With DFT (PBEsol), we obtain for AuPt in P4/mmm (remark: doubtful) a near-Fermi-level density of states (DOS, window half-width ≈ 0.4 eV) of 0.797 states/eV per atom and a ΔH<sub>mix</sub> from the Fm-3m end members Pt and Au of 90.78 meV/atom.

With rSCAN, we obtain for Fe<sub>4</sub>NbTi in P6<sub>3</sub>mc (remark: doubtful) a near-Fermi-level density of states (DOS, window half-width ≈ 0.4 eV) of 0.909 states/eV per atom, a spin polarization P close to the Fermi level of -6.54 % and a largest local magnetic moment (spin contribution) of 2.052 μB.

With DFT (PBE), we obtain for Hf5ZrN6 in C2/m a near-Fermi-level density of states (DOS, window half-width ≈ 0.4 eV) of 0.317 states/eV per atom.

With DFT (PBEsol), we obtain for Sb substituting for Si (site 2 of 2) in CoNiSi2 in Pmn21 (under -1.5% of biaxial strain in the (100) plane (on the ordered crystal's own axes), 12.5% Sb) a near-Fermi-level density of states (DOS, window half-width ≈ 0.4 eV) of 0.324 states/eV per atom.

With DFT (PBEsol), we obtain for Al<sub>2</sub>In<sub>2</sub>N<sub>3</sub>P in Pmm2 a near-Fermi-level density of states (DOS, window half-width ≈ 0.4 eV) of 0.076 states/eV per atom.

Calculations on a Zr-on-Ti substitution in Au<sub>2</sub>Ti in I4/mmm (20% Zr-doped, under -0.8% (001) epitaxial strain) with DFT (PBEsol) yield a near-Fermi-level density of states (DOS, window half-width ≈ 0.4 eV) of 0.605 states/eV per atom, a spin polarization P close to the Fermi level of 21.78 %, a net spin magnetic moment per cell of 1.658 μB and a largest local magnetic moment (spin contribution) of 0.301 μB.

Calculations on a freestanding sheet of As<sub>2</sub>C<sub>2</sub>Te with DFT (PBE) yield a near-Fermi-level density of states (DOS, window half-width ≈ 0.4 eV) of 0.231 states/eV per atom.

With DFT (PBEsol), we obtain for an Au-on-Pd substitution (next to 2 Pd, 2 Pt and 6 Si) in NiPd<sub>2</sub>PtSi<sub>4</sub> in Pm (x_Au = 25%) a near-Fermi-level density of states (DOS, window half-width ≈ 0.4 eV) of 0.299 states/eV per atom.

Calculations on TiMoS4 in P-6m2 with revPBE (remark: doubtful) yield a near-Fermi-level density of states (DOS, window half-width ≈ 0.4 eV) of 0.206 states/eV per atom.

Calculations on a Ge-on-Si substitution (site 3 of 4) in Si<sub>4</sub>TaTi in Amm2 (x_Ge = 25%) with DFT (PBEsol) yield a near-Fermi-level density of states (DOS, window half-width ≈ 0.4 eV) of 0.432 states/eV per atom.

Calculations on a N-on-C substitution in CCrTe in Pmn2<sub>1</sub> (x_N = 12.5%) with DFT (PBE) yield a near-Fermi-level density of states (DOS, window half-width ≈ 0.4 eV) of 0.419 states/eV per atom, a spin polarization P close to the Fermi level of 52.64 %, a net spin magnetic moment per cell of 18.45 μB and a largest local magnetic moment (spin contribution) of 2.222 μB.

Calculations on a Br-on-S substitution (site 2 of 6) in Mo<sub>3</sub>S<sub>6</sub>Se<sub>2</sub>Ta in Pm (sublattice concentration 1/12) with DFT (PBE) yield a near-Fermi-level density of states (DOS, window half-width ≈ 0.4 eV) of 0.153 states/eV per atom.

With DFT-LDA, we obtain for the (001) surface of β-tin Si in I41/amd (6.6 Å film) a near-Fermi-level density of states (DOS, window half-width ≈ 0.4 eV) of 0.413 states/eV per atom.

With DFT (PBEsol), we obtain for N<sub>3</sub>Ti<sub>2</sub>Zr in I4/mmm a near-Fermi-level density of states (DOS, window half-width ≈ 0.4 eV) of 0.403 states/eV per atom.

With DFT (PBE), we obtain for ordered Hf<sub>0.2</sub>Zr<sub>0.8</sub>N in C2/m a near-Fermi-level density of states (DOS, window half-width ≈ 0.4 eV) of 0.321 states/eV per atom.

Calculations on neutral C in an interstitial position in ordered Hf<sub>0.75</sub>Zr<sub>0.25</sub>N in Cm (periodic cell with 40 atoms) with DFT (PBEsol) yield a near-Fermi-level density of states (DOS, window half-width ≈ 0.4 eV) of 0.246 states/eV per atom.

With r2SCAN meta-GGA, we obtain for Pd3PtGe2Si2 in Pm a near-Fermi-level density of states (DOS, window half-width ≈ 0.4 eV) of 0.273 states/eV per atom.

Calculations on Si<sub>3</sub>TiV<sub>4</sub> in I4/mcm with DFT (PBE) yield a near-Fermi-level density of states (DOS, window half-width ≈ 0.4 eV) of 0.851 states/eV per atom.

With DFT (PBE), we obtain for a neutral Mo-on-Ta antisite in MoTaS2Se2 in P-6m2 (24-atom cell) (remark: doubtful) a near-Fermi-level density of states (DOS, window half-width ≈ 0.4 eV) of 0.323 states/eV per atom.

With DFT (PBEsol), we obtain for AgAu<sub>4</sub>CuSn<sub>6</sub> in R3 a near-Fermi-level density of states (DOS, window half-width ≈ 0.4 eV) of 0.359 states/eV per atom.

Calculations on substitutional K in Rb in Im-3m (sublattice concentration 1/32) with rev-vdW-DF2 yield a near-Fermi-level density of states (DOS, window half-width ≈ 0.4 eV) of 0.915 states/eV per atom.

Calculations on Al<sub>2</sub>CHf<sub>6</sub>N in C2/m with r2SCAN meta-GGA yield a near-Fermi-level density of states (DOS, window half-width ≈ 0.4 eV) of 0.485 states/eV per atom.

Calculations on CGeSi<sub>2</sub> in P-4m2 with DFT (PBEsol) yield a near-Fermi-level density of states (DOS, window half-width ≈ 0.4 eV) of 0.204 states/eV per atom.

With DFT (PBEsol), we obtain for Ni4ZnCdO8 in I-4 a near-Fermi-level density of states (DOS, window half-width ≈ 0.4 eV) of 0.381 states/eV per atom, a spin polarization P close to the Fermi level of 65.90 %, a largest local magnetic moment (spin contribution) of 0.706 μB and an alloy formation enthalpy from the I41/a parent compounds Ni<sub>2</sub>ZnO<sub>4</sub> and Ni<sub>2</sub>CdO<sub>4</sub> of 12.92 meV/atom.